| formula | case | theory | remark | result |
|---|---|---|---|---|
| reaction cyclo[C(CH(CH3)2)CH(O)CHC(CH3)CHCH]* → cymene* + O* on Ru(0001) | cymene: p-cymene | RPBE//rev-vdW-DF2 | not checked against measurements | ΔE of reaction with adsorbates at infinite separation -1.41 eV |
| hydroxylated In2O3 (bixbyite) (111), 3.4 bridging OH/nm^2 | reaction OH* + MeSO3H → O3SMe* + H2O (surface group's replacement), lateral cell area of 1.78 nm² | ωB97M-V//r²SCAN+rVV10 | not checked against measurements; the product isn't quite the equation's | E(separated products) − E(separated reactants) -1.63 eV; reaction energy ΔE, separated reactants → adsorbed products (before desorption) -2.63 eV; E_des (product) 1.00 eV |
| elementary step Rh(CH3)(PF3)2* + H* → Rh(PF3)2* + CH4* on Rh(211) | - | r²SCAN+rVV10//rev-vdW-DF2 | this method puts whole depositions too far uphill; the slab's lower magnetic state isn't used | ΔE of reaction with adsorbates at infinite separation -0.28 eV |
| Cp(ads) + O(ads) → cyclo[CCHCHCHCH](ads) + OH(ads) on the W(110) surface | - | rev-vdW-DF2 | not checked against measurements | ΔE of reaction with adsorbates at infinite separation 1.00 eV |
| reaction BC* → B* + C* on Si-terminated PtSi(011) (axes b < a < c) | - | rev-vdW-DF2 | not checked against measurements; the surface itself rearranges | ΔE of reaction with adsorbates at infinite separation 1.43 eV |
| Si0.5Ge0.5(100)(2×1) with two H per dimer (one on each atom) | etch step (*Ge)(*GeH)(*Si)SiH + H(g) → (*GeH)(*Si)SiH2 + *Ge• (H• breaking the Si-Ge back bond, from the Si side), at a site with one Si that starts bonded to H at 1.49, Si at 2.36, Ge at 2.40 and Ge at 2.45 Å, whose 2.40 Å bond breaks, 1.22 nm² cell | RPBE//r²SCAN+rVV10 | not checked against measurements; one random arrangement of the alloy | reaction energy from separated reactants to product -1.01 eV |
| the reaction cyclo[CCCH2CCCHCHCH]* → CH2CCCHCHCHCC* on Al/Ir-terminated IrAl(110) | - | optB88-vdW//rev-vdW-DF2 | not checked against measurements | ΔE of reaction with adsorbates at infinite separation 0.14 eV |
| amorphous Si3N4 with 4.3×10¹⁴ cm⁻² NH2 and 4.3×10¹⁴ cm⁻² NH | reaction N-[C4H8O]* + Hf(NEtMe)4 → N-Hf(NEtMe)3* + [C4H8O]NEtMe* (Hf(NEtMe)4 = tetrakis(ethylmethylamido)hafnium) at a full inhibitor layer of butanal (bound by butanal → C4H8O*; 0.9 per nm²), slab cell with a surface area of 1.16 nm² | optB88-vdW//r²SCAN+rVV10 | not checked against measurements; its edge-sharing tetrahedra may be unusually reactive; one patch of a glass that a learned potential made; the slab has a lower form | reaction energy with the products still adsorbed, referenced to the separated reactants -0.49 eV |
| hydrogen-covered silicon (111) surface | reaction H* + H* → H2(g) (recombinative desorption) at two neighbouring top atoms (Si-H and Si-H), lateral cell area of 1.15 nm² | r²SCAN+rVV10 | not checked against measurements | ΔE_rxn (separated products) 2.32 eV; surface reaction energy excluding product desorption 2.28 eV; E_des (product) 0.03 eV |
| the reaction NHNH* → 2 NH* on Mo/N-terminated β-Mo2N(001) | - | r²SCAN+rVV10//rev-vdW-DF2 | not checked against measurements | ΔE of reaction with adsorbates at infinite separation -1.30 eV |
| the reaction CH3CH* → CH3C* + H* on Al-terminated Al3Ta(110) | - | optB88-vdW//rev-vdW-DF2 | not checked against measurements | ΔE of reaction with adsorbates at infinite separation 0.57 eV |
| amorphous WO3 with an OH density of 4.1 nm⁻², as a model of native W oxide | reaction O-H* + MoO2Cl2 → O-MoO2Cl* + HCl at a full inhibitor layer of ethanol (bound by EtOH + OH* → C2H5O* + H2O; 3.4 per nm²), less one molecule per cell,, slab cell with a surface area of 1.46 nm² | ωB97M-V//r²SCAN+rVV10 | not checked against measurements; one patch of a glass that a learned potential made | reaction energy with the products still adsorbed, referenced to the separated reactants -0.37 eV; E(separated products) − E(separated reactants) 0.06 eV |
| reaction CuO(cod)* → Cu(cod)* + O* on Cu(111) | cod: 1,5-cyclooctadiene | RPBE//rev-vdW-DF2 | this method puts whole depositions too far uphill | ΔE of reaction with adsorbates at infinite separation 0.06 eV |
| CCH2CHCCCH2CHC(a) → CCHCH2CCCHCHC(a) + H(a) on the Ir(111) facet | - | r²SCAN+rVV10//rev-vdW-DF2 | not checked against measurements | ΔE of reaction with adsorbates at infinite separation -0.20 eV |
| pristine (100) surface of TiN | reaction MoO2Cl2 → MoO2Cl* + Cl* at a full inhibitor layer of pyridine (bound by pyridine → C5H4N* + ½ H2; 4.5 per nm²), less one molecule per cell,, slab cell with a surface area of 1.78 nm² | rev-vdW-DF2//r²SCAN+rVV10 | not checked against measurements | reaction energy with the products still adsorbed, referenced to the separated reactants -1.52 eV |
| dissociation of adsorbed HCl into adsorbed Cl and H on Mo(110) with 8.0 preadsorbed N atoms per nm² | lateral cell area: 1.12 nm² | RPBE//rev-vdW-DF2 | not checked against measurements; an adsorbed state may be short-lived | ΔE of reaction with adsorbates at infinite separation -0.63 eV |
| amorphous SiO2 with 4.1 OH per nm² | reaction AsH3 → AsH2* + H* (with the H going to the surface's O, opening one of the surface's Si-O bonds), 1.45 nm² cell | ωB97M-V//r²SCAN+rVV10 | not checked against measurements; one patch of a glass that a learned potential made; the slab has a lower form | reaction energy with the products still adsorbed, referenced to the separated reactants 0.65 eV |
| the reaction C2* → 2 C* on Co/Si-terminated CoSi(100) | - | optB88-vdW//rev-vdW-DF2 | not checked against measurements; the surface itself rearranges | ΔE of reaction with adsorbates at infinite separation 1.04 eV |
| otherwise clean Si(001)-2×1, with one P atom in the nearest like top site that isn't bonded to the site | reaction PH2* → PH* + H* (decomposition of an adsorbed fragment; the group's H moves to a surface Si atom that is two bonds from its site, and its P atom bonds to a surface Si atom that is bonded to its site) at the two atoms of one dimer (Si-PH2 and Si-H), 2.36 nm² cell | rev-vdW-DF2//r²SCAN+rVV10 | not checked against measurements; a bare dimer is flat rather than buckled in some state | ΔE_rxn, product at the best site found -0.53 eV |
| the reaction SiCl2CH3* → CH3* + SiCl2* on Ni(111) | - | r²SCAN+rVV10//rev-vdW-DF2 | not checked against measurements | ΔE of reaction with adsorbates at infinite separation 0.19 eV |
| otherwise uncovered germanium (001) surface with 2×1 periodicity | reaction SiH2Cl* → SiHCl* + H* (decomposition of an adsorbed fragment; the group's H moves to a surface Ge atom that is bonded to its site, and its Si atom bonds to a surface Ge atom that is bonded to its site) at neighbouring atoms of two dimers in one row (Ge-SiH2Cl and Ge-Cl), lateral cell area of 2.56 nm² | r²SCAN+rVV10 | not checked against measurements; a state with two lone dangling bonds may have a lower, spin-polarized form | E_rxn 0.17 eV |
| the reaction Nb(N(CH3)2)5* + H* → Nb(N(CH3)2)4* + HN(CH3)2* on Si-terminated NbSi2(10-12) | - | optB88-vdW//rev-vdW-DF2 | this method puts whole depositions too far uphill | ΔE of reaction with adsorbates at infinite separation -1.61 eV |
| elementary step SiF2I2* + * → SiF2I* + I* on tetragonal WSi2(112) with Si termination | - | RPBE//rev-vdW-DF2 | not checked against measurements | ΔE of reaction with adsorbates at infinite separation -1.56 eV |
| a-Ta2O5 slab with 4.7 surface OH per nm² | reaction O-H* + MoOF4 → O-MoF4(OH)*, slab cell with a surface area of 1.27 nm² | r²SCAN+rVV10 | not checked against measurements; one patch of a glass that a learned potential made; other bonds change too; the slab has a lower form | energy of the adsorbed products relative to the separated reactants, with surface annealing -1.54 eV |
| the reaction CH3CH(CH)NC(CH3)NCH(CH3)CH3* + O* → CH3CH(CH)NC(CH3)NCH(CH2)CH3* + OH* on Co(0001) | - | optB88-vdW//rev-vdW-DF2 | not checked against measurements | ΔE of reaction with adsorbates at infinite separation 0.42 eV |
| CH3C(CH2)CCH* dissociation to CH2C(CH2)CCH* + H* over the Ru/Si-terminated CsCl-type RuSi(110) slab | - | rev-vdW-DF2 | not checked against measurements | ΔE of reaction with adsorbates at infinite separation 0.76 eV |
| Hf2Si2O5N2 (amorphous) | reaction Hf-N + NH3 → Hf-NH2 + H-N of one molecule with one Hf-N bond, a single typical 2.38 Å bond between the attacked Hf (bound to 4 O, 2 N) and the leaving N (bound to 2 Si, 2 Hf, angles to the bond 94°, 96°, 141°) | r²SCAN+rVV10 | this method missed its lab check on reaction energies; a learned potential made the glass; other bonds change too; the search is unsure in glasses with a metal | product-state energy with the free molecule plus empty glass as the zero of energy (negative = more stable) 0.66 eV |
| amorphous SiCN:H dielectric whose H atomic fraction is 39% (represented by Si36N22C28H54) | reaction Si-CH3 + HCl → Si-Cl + CH4 of one molecule with one Si-CH3 bond, lowest among the bonds of this kind examined | rev-vdW-DF2 on r²SCAN+rVV10 geometries | the same calculation in r2SCAN+rVV10 missed its lab check on reaction energies; the glass is a bond-switching model | ΔE_rxn (vs. free molecule + empty glass, by-product removed to the gas phase, negative = favourable) -1.27 eV |
| the reaction AlHF* → AlH* + F* on Al-terminated Al3Ti(110) | - | rev-vdW-DF2 | this method puts whole depositions too far uphill | ΔE of reaction with adsorbates at infinite separation 0.43 eV |
| the reaction PF* → F* + P* on Ni/Si-terminated NiSi(111) | - | optB88-vdW//rev-vdW-DF2 | not checked against measurements | ΔE of reaction with adsorbates at infinite separation -1.75 eV |
| elementary step Rh(CH2CHCH2)2* → Rh(CH2CHCH2)* + CH2CHCH2* on Si-terminated RhSi(011) in the MnP structure (b < a < c setting) | - | RPBE//rev-vdW-DF2 | this method puts whole depositions too far uphill | ΔE of reaction with adsorbates at infinite separation -0.77 eV |
| H-covered Si(001)-2×1, with one C atom just under the site | reaction BH3(g) + H* → BH2* + H2(g) (exchange with a surface group; the two bonds swap partners) at a surface Si atom, 2.36 nm² cell | ωB97M-V//r²SCAN+rVV10 | not checked against measurements | E(separated products) − E(separated reactants) -0.11 eV; reaction energy ΔE, separated reactants → adsorbed products (before desorption) -0.12 eV; E_des (product) 0.00 eV |